Within r2SCAN, a Zn atom (bonded to 4 O; 3.71 Å from the defect) at interstitial H (charge +1; as a hydroxyl; nearest metals Zn at 2.4 Å, Zn at 2.6 Å, Zn at 2.9 Å, In at 2.9 Å and In at 3.4 Å) in amorphous InGaZnO_x (In/Ga/Zn molar ratio 1/1/2) (remark: not checked against measurements; a learned potential made the glass; without the cell's charged background, about 0.2 eV higher per unit of positive charge; with the core hole its sign may differ) is found to have an initial-state zinc 1s core-electron binding energy minus its mean value in the film without defects of 0.35 eV and a Zn 1s binding energy shift without final-state effects, relative to the same atom in the absence of the defect of 0.01 eV.
Within r2SCAN+rVV10, bis(ethylcyclopentadienyl)ruthenium adsorbed on a full inhibitor layer of aniline (bound by aniline + OH* → C6H6N* + H2O; 3.6 per nm²) on wurtzite-type CoO(0001) surface with a bridging OH coverage of 5.7 nm⁻² (model of the native oxide of Co) (1.40 nm² cell) is found to have a shortest H···H distance between the molecule and an inhibitor of 2.22 angstrom, a vertical distance of the precursor's Ru above the undisturbed layer's highest heavy atom of 1.6 angstrom and a Bader charge of the adsorbate of -0.01 e.
Within r2SCAN+rVV10//rev-vdW-DF2, SiCl(CH$_3$)$_3$(ads) → Si(CH$_3$)$_3$(ads) + Cl(ads) on the Ni(111) surface (remark: not checked against measurements) is found to have a reaction energy with each species adsorbed separately of -0.90 eV.
Within r2SCAN+rVV10, initially bare amorphous HfO2, after adsorbing 15.1 HCl per nm² (1.20 nm² cell) (remark: a rebuilt layer, which a real surface needn't reach; from a provisional projection; one patch of a glass that a learned potential made) is found to have an avg. ICOHP(Hf–O) before modification (intact back bonds, lifted surface Hf bound to 5 added Cl) of -5.64 eV and an ICOHP on the modified surface averaged over the intact backbonds to O neighbors of a raised surface Hf bearing 5 added Cl of -4.28 eV.
Within HSE06 on r2SCAN geometries, an In atom (bonded to 6 O at 2.08 to 2.26 Å) in amorphous InGaZnO_x (In/Ga/Zn molar ratio 2/2/1) (defect-free, quenched sample 5) (remark: such values missed their lab check, which had only other elements; a learned potential made the glass) is found to have a ¹¹⁵In C_Q of 171 MHz.
Within ωB97M-V//ωB97X-D3(BJ), gaseous W(CO)(NO) (name: carbonyl(nitrosyl)tungsten) (remark: not checked against measurements; spin-contaminated) is found to have a VEA of 1.74 eV, an electron affinity (adiabatic) of 1.79 eV and an anion vertical detachment energy of 1.84 eV.
An O atom (bonded to 1 In and 2 Ga; 3.84 Å from the defect) at interstitial H (charge -1; as a hydroxyl; nearest metals Zn at 2.4 Å, In at 2.5 Å, In at 2.5 Å, In at 2.6 Å and In at 2.9 Å) in amorphous InGaZnO_x (In/Ga/Zn molar ratio 2/3/1) was studied in r2SCAN (remark: not checked against measurements; a learned potential made the glass; metals trap two of the electrons, and in HSE06 such forms are almost never as stable as charge +1; includes a lasting rearrangement of the glass; without the cell's charged background, about 0.2 eV higher per unit of positive charge; with the core hole its sign may differ), where its initial-state oxygen 1s core-electron binding energy minus its mean value in the film without defects equals 0.34 eV and its O 1s binding energy shift without final-state effects, relative to the same atom in the absence of the defect equals 0.10 eV.
the gas-phase dissociative electron attachment e⁻ + NEt2 → CH3CH2NCH2 + CH3⁻ (parent molecule: diethylaminyl radical) was studied in r2SCAN-D4//ωB97X-D3(BJ) (remark: not checked against measurements), where its thermochemical onset at 0 K equals 1.19 eV.
Within r2SCAN+rVV10, ZrCp(NMe2)3 adsorbed on α-cristobalite SiO2(101) with 4.9 single silanols per nm² (coverage 0.61 per nm², intact) (remark: at best metastable, as a reacted form is lower in r2SCAN+rVV10) is found to have a distortion energy of the surface on adsorption of 0.69 eV, an adsorbate deformation energy of 0.24 eV, an adsorbate-surface interaction energy E$_{int}$ at the adsorbed geometry of -2.07 eV and a dispersion component of the adsorption energy from the nonlocal correlation functional of -0.56 eV.
Within PBEsol, randomly placed Ir vacancies in IrSi (Pnma) (6.0 per 100 lattice sites, or 12% of the Ir sites) is found to have a closest Ir···Ir contact of 2.76 angstrom, a shortest Ir–Si distance of 2.29 angstrom and a closest Si···Si contact of 2.42 angstrom.
Within PBEsol, bcc Mo Σ33 (33.6°) asymmetric grain boundary (-2 -13 5)/(-3 -3 2) with an O interstitial (site ranked 3 of 90 from the most stable by a learned potential, 0.72 solute atoms per nm²) (remark: not checked against measurements) is found to have an energy of segregation from the most favorable bulk Mo site (negative for exothermic segregation) of -2.21 eV.
a regular Si-N bond near the interface of nitrided SiO2 on 4H-SiC(11-20) (0.8 Å into the 4H-SiC from interface 1, total charge 0, reaction: among the atoms of Si-N + HF, a step that breaks F-H and forms Si-F and N-H) was studied in HISS + transition-state theory with a kT/h prefactor (remark: one path at one site in one model; a more direct path may be much lower; not checked against measurements), where its common logarithm of the forward rate coefficient in s⁻¹, with zero-point correction, at 125 °C equals -6.3, its common logarithm of the forward rate coefficient in s⁻¹, with zero-point correction, at 400 °C equals 1.8, its log10(k$_{rev}$/s⁻¹) with zero-point energy correction at 125 °C equals -0.4 and its log10(k$_{rev}$/s⁻¹) with zero-point energy correction at 400 °C equals 5.3.
Within HSE06 on r2SCAN geometries, an O atom (bonded to 1 In and 2 Ga; 3.34 Å from the defect) at interstitial H (charge +1; as a hydroxyl; nearest metals Ga at 2.5 Å, Ga at 2.6 Å, Zn at 2.6 Å, In at 2.7 Å and Ga at 2.9 Å) in low-density amorphous InGaZnO$_4$ (5.24 g/cm³) (remark: such values missed their lab check; a learned potential made the glass) is found to have a C_Q (e²qQ/h) of ¹⁷O of 4.77 MHz.
A Ga atom (bonded to 5 O at 1.86 to 2.10 Å) in amorphous InGaZnO_x (In/Ga/Zn molar ratio 2/1/1) (defect-free, quenched sample 2) was studied in r2SCAN with semicore states (remark: such values missed their lab check; a learned potential made the glass), where its nuclear quadrupole coupling constant C_Q of ⁷¹Ga equals -16.1 MHz.
Within TASK, an N vacancy near the interface of Si$_3$N$_4$ deposited on the polar faces of Al$_{0.25}$Ga$_{0.75}$N (3.3 Å into the Al0.25Ga0.75N from interface 2, the N face, (000-1), of Al0.25Ga0.75N against Si3N4, at a site bonded to 1 Al + 3 Ga) (remark: one site in one model; a metastable level in HSE06; the same calculation in HSE06 missed its lab check) is found to have a (+2/+1) charge transition level above the VBM of Al$_{0.25}$Ga$_{0.75}$N of 0.28 eV, a (+1/0) charge transition level above the VBM of Al$_{0.25}$Ga$_{0.75}$N of 2.89 eV and a (0/-1) charge transition level above the VBM of Al$_{0.25}$Ga$_{0.75}$N of 2.40 eV.
Within LAK + Boltzmann transport with a constant relaxation time, La3 Pd5 Si1 (#74) (r2SCAN structure, axes a < c < b) (remark: the same calculation in r2SCAN missed its lab check on Hall coefficients for a constant mean free path) is found to have an ordinary Hall coefficient R$_0$ at 295 K in a weak field parallel to a (negative for electron-like carriers) of -14.1 ×10⁻¹⁰ m³/C, an ordinary Hall coefficient R$_0$ at 295 K in a weak field parallel to b (negative for electron-like carriers) of -6.65 ×10⁻¹⁰ m³/C, a low-field ordinary R$_H$ (295 K, H ∥ c) of -8.19 ×10⁻¹⁰ m³/C and a direction-averaged ordinary low-field Hall coefficient R$_H$ at 295 K (negative for electrons) of -9.64 ×10⁻¹⁰ m³/C.
Within BEEF-vdW on rescaled rev-vdW-DF2 geometries, Br in place of one Ru atom in the top plane of the Ru(0001) surface (Br relaxes off the site) (remark: the same calculation in rev-vdW-DF2 missed its lab check on pure metals) is found to have a Br_Ru defect formation energy with chemical potentials fixed by gas-phase HBr minus ½ H$_2$ for Br and the elemental solid for Ru of -0.50 eV and a segregation energy E$_{seg}$ with respect to the same type of site at a depth of 4.2 Å (negative if this site is favoured) of -4.82 eV.
Within ωB97M-V//ωB97X-D3(BJ), gaseous BS (name: boron monosulfide) is found to have a S(3p) character of the hole left by vertical ionisation of 76 %, a B(2p) character of the hole left by vertical ionisation of 20 % and a hole-orbital RMS radius (vertical ionisation) of 1.3 angstrom.
Within r2SCAN+rVV10//rev-vdW-DF2, the Al(CH$_3$)ClI* → AlClI* + CH$_3$* step on the Al-terminated (110) facet of γ-TiAl (remark: this method puts whole depositions too far uphill; the slab's lower magnetic state isn't used) is found to have a reaction energy with each species adsorbed separately of 0.29 eV.
SiHBr$_3$* on Si-terminated NbSi$_2$(10-12) was studied in rev-vdW-DF2 (remark: some starts fell apart, so it may be short-lived), where its length of the longest Br-Si bond within the adsorbed species equals 2.22 angstrom and its intramolecular Si–H bond length of the adsorbed species equals 1.51 angstrom.
Within LDA, a 5-layer stack of MoS2 in AbA BcB CbC BaB AcA stacking (sites lettered from the bottom, anions in capitals) (remark: not checked against measurements) is found to have a Δz between the facing atomic planes of layers 1 and 2 (bottom layer = 1) of 2.893 angstrom, a Δz between the facing atomic planes of layers 2 and 3 (bottom layer = 1) of 2.927 angstrom, a Δz between the facing atomic planes of layers 3 and 4 (bottom layer = 1) of 2.897 angstrom and a Δz between the facing atomic planes of layers 4 and 5 (bottom layer = 1) of 2.893 angstrom.
Within RPBE//rev-vdW-DF2, the reaction Ti(CH3)2Cp2* + H* → Ti(CH3)Cp2* + CH4* on Al-terminated Al3Ti(110) is found to have an E$_a$ relative to separately adsorbed reactants of 1.27 eV.
isolated Ir atom on defective free-standing ML 1H-MoSe$_2$ (one V_Se, upper Se sublayer) was studied in RPBE on r2SCAN+rVV10 geometries (remark: not checked against measurements; from below, a trap on the path costs more to leave), where its E$_a$ for penetration of the sheet from above, from the landing site equals 2.99 eV and its penetration barrier from below, relative to the landing site equals 0.58 eV.
The recoil ejection of SiHF from the surface of Si(100)-(2×1), with one H on each dimer atom, then modified (added HF: 0.8 per nm²) (kick along the outward normal to the group SiHF as a whole, which has 2 Si-Si bonds to the surface and whose Si lies 1.34 Å below the highest atom, 1.18 nm² cell at 0 K) was studied in r2SCAN, where its mean length of its Si-Si bonds to the surface (before the kick) equals 2.35 Å, its Si-H bond length within the group (before the kick) equals 1.49 Å, its Si-F bond length within the group (before the kick) equals 1.62 Å and its net Bader charge on the group before the kick equals -0.14 e.